DFT results

Ta4MgN3 (R-3m, #166) (partner: GaN(10-10)) was studied in r²SCAN with HSE06's edges, where its electron Schottky barrier at the interface with GaN(10−10) from r2SCAN using HSE06 band edges equals 2.01 eV and its hole injection barrier E_F − E_VBM at the junction with GaN(10−10) (r2SCAN, HSE06-corrected band edges) equals 1.19 eV.